Task: estimate the PBEsol result for tetragonal La$_4$Pd$_3$Pt$_3$Y$_2$ (space group I4/mmm, #139).
Answer: elastic stiffness constant C$_{33}$ 130.6 GPa, elastic stiffness constant C$_{44}$ 17.94 GPa, VRH Poisson's ratio 0.397, longitudinal sound velocity v$_l$ (polycrystalline) 3.465 km/s, S-wave velocity of the polycrystalline material 1.430 km/s and Debye temperature derived from elastic moduli 170.7 K